Computed values

We ran PET-OMat-S (machine-learned potential) on Ga8N7Sb (I-42m) and found that its elastic constant C44 is 95.56 GPa, its Poisson's ratio (Hill average) is 0.264, its Vickers hardness (empirical estimate) is 11.21 GPa, its longitudinal speed of sound in a polycrystal is 6.222 km/s, its transverse speed of sound in a polycrystal is 3.525 km/s and its elastic Debye temperature is 490.1 K.
When CaSrGe4O10 (#1) is calculated with DFT (r2SCAN), the calculated smallest direct gap is 3.238 eV.